First-principles data

C₄HfSi₃ (P-4m2), constrained to the TiSi₃C₄ lattice
functional: r2SCAN meta-GGA
lowest Γ-point phonon frequency excluding acoustic modes (imaginary reported as negative): 121.2 cm^-1

CdBeZn2S4 (P3m1), +2.25% shear strain between [1-100] and [0001]
functional: DFT (PBEsol)
total (electronic + ionic) dielectric constant: 9

Rh2ZnGe (P4/mmm)
functional: HSE06 hybrid DFT
average volume per atom: 14 Å³ per atom

RuFeP₄ (ruthenium iron phosphide) (P2/m)
functional: PBEsol+U
average volume per atom: 13 Å³ per atom

Rh-Pt compound RhPt (R-3m)
functional: HSE06 hybrid DFT
remark: doubtful: it includes the strain energy of another functional's geometry
total-energy difference E − E_P4/mmm: 2.92 meV atom⁻¹

cristobalite-type BAsO4 (I-4), +2.4% biaxial strain in the (110) plane, other dimensions held
functional: DFT (PBEsol)
calculated energy gap: 4.3 eV

fluorite-type PtSn₂ (Fm-3m), under biaxial strain of +1.2% in the (110) plane
functional: SCAN
average DOS within approximately ±0.2 eV of the Fermi level: 0.311 states/eV per atom
average Fermi velocity: 8.936 10⁵ m/s

RbVOBr4 (C2)
functional: r2SCAN meta-GGA
remark: doubtful
total (electronic + ionic) dielectric constant: 7

Ba-Pt-Zn compound BaPt₂Zn₃ (P6/mmm)
functional: HSE06 hybrid DFT
remark: without LO-TO splitting
maximum zone-center phonon frequency (no LO-TO splitting): 200 cm^-1

Cs₂AuBr (cesium gold bromide) (R3m)
functional: r2SCAN meta-GGA
lowest Γ-point phonon frequency excluding acoustic modes (imaginary reported as negative): 42.40 cm^-1

SrAgP (strontium silver phosphide) (P6₃/mmc), constrained to the BaAgP lattice
functional: HSE06 hybrid DFT
calculated energy gap: 0.4 eV

Ru-Al compound Ru₅Al (P-6m2)
functional: DFT (PBEsol)
average volume per atom: 13 Å³ per atom

silver plumbite (C2/c), under biaxial strain of -2.4% in the (010) plane
functional: r2SCAN meta-GGA
maximum distance from Ag to its first-shell neighbors: 2.095 angstrom
strain component in the direction normal to (010): 3.638 %

Ge₂IrLaSi (I4mm)
functional: DFT (PBEsol)
elastic constant C33: 189.9 GPa
elastic constant C44: 60.23 GPa
direction-averaged Drude plasma frequency: 4.057 eV
in-plane Drude plasma frequency: 3.896 eV
ωp ∥ c: 4.361 eV
orientationally averaged ρλ figure of merit: 19.01 10⁻¹⁶ Ω m²

AgTaCl6 (R-3)
functional: HSE06 hybrid DFT
remark: without LO-TO splitting
maximum zone-center phonon frequency (no LO-TO splitting): 381 cm^-1

NbRhPtCu (I-4m2)
functional: SevenNet-0 (machine-learned potential)
remark: without LO-TO splitting
maximum zone-center phonon frequency (no LO-TO splitting): 167 cm^-1

BaSrCdF₆ (barium strontium cadmium fluoride) (Imm2)
functional: DFT-LDA
average volume per atom: 15 Å³ per atom

Nb-Mo-Zn compound Nb₂MoZn (P4/mmm), uniaxially strained by -2.25% along [110]
functional: DFT (PBEsol)
lowest Γ-point phonon frequency excluding acoustic modes (imaginary reported as negative): 133.4 cm^-1

Mg-Al-In compound MgAlIn₂ (I-4m2)
functional: MACE-MPA-0 (machine-learned potential)
E_f: 0.0 eV atom⁻¹

Au₂Se₃Si (Imm2)
functional: r2SCAN meta-GGA
average DOS within approximately ±0.2 eV of the Fermi level: 0.213 states/eV per atom

ordered Ga₀.₂₅Al₀.₇₅As₀.₅P₀.₂₅Sb₀.₂₅ (Pm), under biaxial strain of -0.5% in the (001) plane
functional: DFT-LDA
remark: doubtful: the gap is so narrow that the bands may be crossed or inverted
calculated energy gap: 0.1 eV

Ba-Pd-Cu-Ga compound BaPdCuGa (R3m)
functional: DFT (PBEsol)
remark: doubtful
ωp ∥ c: 2.767 eV
c-axis resistivity–mean free path product: 29.16 10⁻¹⁶ Ω m²

Sc-Mn-Ru-Sn compound Sc₄Mn₅RuSn₂ (C2/m)
functional: PET-OMat-S (machine-learned potential)
Voigt–Reuss–Hill shear modulus: 34.22 GPa
Hill Young's modulus EH: 83.37 GPa
largest normal-mode wavenumber at the simulation cell's Brillouin-zone center: 235.6 cm^-1
mixing energy relative to Sc₂Ru₃Sn and Sc₂Mn₃Sn in the P-3m1 structure: -11.61 meV atom⁻¹
VRH Poisson's ratio: 0.218
polycrystalline longitudinal sound velocity: 3.825 km s⁻¹

MgPb₃S₂Se₂ (R3m)
functional: DFT-LDA
E_f: -0.8 eV atom⁻¹